[r2SCAN+rVV10] Si(100)-(2×1), with one H on each dimer atom, surface Si atom (bonded to 3 Si, and to Ru of the adsorbate; 1.3 Å below the adsorbate-free surface's top heavy atom; one of 2 alike) beside the adsorbed product of the step Si-H* + RuCp2 → Si-Ru(C5H5)* + CpH, coverage 0.85 per nm² (remark: the product may have lower forms): shortest Si–Si bond length = 2.28 Å, Si-Si bond length (max) = 2.35 Å, Si–Ru bond length to the adsorbate = 2.46 Å